DFT results

We ran r2SCAN+rVV10 on pentakis(dimethylamido)tantalum adsorbed on a full inhibitor layer of acetylacetone (enol) (bound by Hacac → C5H7O2* + ½ H2; 2.7 per nm²), less one molecule per cell, on bare Cu(111) (1.48 nm² cell) and found that its d_min(H_molecule–Cu_surface) is 2.56 Å, its height of the precursor's Ta relative to the undisturbed layer's topmost non-H atom is 2.3 Å and its net Bader charge on the adsorbed molecule is -0.02 e.